First-principles data

compound  symmetry  case  experimental value  functional  computed VBM–CBM gap [eV]
Pr2Zr2O5S2  I4/mmm, #139  -  -  HSE06 hybrid DFT  3.01
WO3  P-421m, #113  uniaxially strained by -2.4% along [001], zero transverse strain  unstrained WO3 (monoclinic): band gap = 2.6 eV (approximate value)  M06-SX  3.17
As2STe2  P2/m  on the lattice of Sb2STe2  -  HSE06+D3(BJ)  0.44
Ti2TeSe  P-6m2, #187  -  -  r2SCAN meta-GGA  0.00
MnCrSi2  P21, #4  -  -  PBEsol+DMFT  0.00
Fe3Ir2Pt4Ni3  P2/m, #10  -  -  r2SCAN meta-GGA  0.00
Cd3ZnSeTe3  P3m1, #156  -  -  r2SCAN meta-GGA  0.90
CH7N7O4  Pc, #7  under 3 GPa  -  rVV10  1.58
cubic BaSi2  -  under 4.5 GPa  BaSi2 (orthorhombic) at ambient pressure: band gap = 1.3 eV (polycrystal, resistivity vs temperature)  DFT (PBEsol)  0.00
V3Si5C8  P3m1  on the lattice of Nb3Si5C8  -  r2SCAN meta-GGA  0.00
LuNiZn4  F-43m  -  -  HSE06 hybrid DFT  0.00
ferruccite (NaBF4)  -  -  -  GLLB-SC  14.52